Computed values

When Sb4 Y3 Zr1 (Cmmm) is calculated with r2SCAN+rVV10, the band center ε_5p − E_F of occupied Sb states is -2.90 eV.
We ran r2SCAN+rVV10 on Ba1 La4 S5 (C2/m) and found that its band center ε_3p − E_F of occupied S states is -4.46 eV.
We ran r2SCAN+rVV10 on Cs2 I8 Pa1 (C2/m) and found that its band center ε_5p − E_F of occupied I states is -2.55 eV.
When Cs1 Mn1 S3 U1 (Cmcm) is calculated with r2SCAN+rVV10, the band center ε_5f − E_F of occupied U states is -0.88 eV, the n(S 3p) per atom summed over filled states is 4.7 and the band center ε_3p − E_F of occupied S states is -3.94 eV.
We ran r2SCAN+rVV10 on Bi4 In15 Sb1 (P4/mmm) and found that its band center ε_6p − E_F of occupied Bi states is -2.83 eV, its n(Sb 5s) per atom summed over filled states is 1.7, its band center ε_5s − E_F of occupied Sb states is -8.64 eV, its n(Sb 5p) per atom summed over filled states is 3.2 and its band center ε_5p − E_F of occupied Sb states is -2.78 eV.
We ran r2SCAN+rVV10 on Ga2GeSb (I-42d) and found that its band center ε_4p − E_F of occupied Ge states is -2.43 eV, its n(Sb 5s) per atom summed over filled states is 1.4, its band center ε_5s − E_F of occupied Sb states is -9.06 eV, its n(Sb 5p) per atom summed over filled states is 3.2 and its band center ε_5p − E_F of occupied Sb states is -2.46 eV.
When Co3 La2 Ni1 P4 (P4̄m2) is calculated with r2SCAN, the band center ε_3d − E_F of occupied Ni states is -2.11 eV, the n(P 3p) per atom summed over filled states is 3.7 and the band center ε_3p − E_F of occupied P states is -4.18 eV.
We ran r2SCAN on Bi1 Mn2 Se4 (Cmcm) and found that its band center ε_4p − E_F of occupied Se states is -3.06 eV.